Calculated properties

clean W(110), surface W atom (bonded to 10 W, and to O of the adsorbate; 0.2 Å above the adsorbate-free surface's top heavy atom) beside intact adsorbed benzaldehyde, coverage 0.88 per nm² / r2SCAN ΔSCF on r2SCAN+rVV10 geometries (remark: its lab check passed, but had no case like this) / W 4f7/2 BE (vs. E$_{F}$, one-point calibration to experiment) 31.70 eV / ΔBE(W 4f7/2) vs. the substrate peak 0.31 eV / initial-state component of the W 4f7/2 binding energy shift with respect to the substrate line 0.47 eV / core-hole screening contribution to the W 4f7/2 BE shift relative to the substrate signal -0.16 eV